Q: What does r²SCAN give for F at the Σ5 (210)[001] symmetric tilt grain boundary in fcc Ir (one solute atom per 0.83 nm²) (remark: not checked against measurements; a lower, rearranged form isn't counted; the fracture surfaces are metastable)?
A: The segregation energy to the free surface, referenced to a substitutional solute in bulk Ir, without solute migration to another surface site after cleavage (negative favours segregation) is -3.89 eV.